Calculated properties

crystal; symmetry; system; theory; magnetization M [μ_B/atom]
rhombohedral Ta2Fe3Co; R-3m; spins 120° order; DFT (LDA); 0.0